crystal & space group & system & method & average distance from each atom to its closest neighbor [Å] & shortest Hf–X distance (X in the first shell) [Å] & longest Hf–neighbour distance in the first coordination sphere [Å] \\
\hline
HfMo2N3 & No. 194 & +3% biaxial strain parallel to (11-20), zero out-of-plane strain & r2SCAN & 2.247 & 2.288 & 2.302 \\